DFT results

amorphous InGaZnO4 quenched at 270 K/ps, In atom (bonded to 6 O at 2.12 to 2.44 Å), defect-free, melt-quenched sample 4
functional: r²SCAN with semicore states
remark: such values missed their lab check, which had only other elements; a learned potential made the glass
¹¹⁵In nuclear quadrupole coupling constant (C_Q): 235 MHz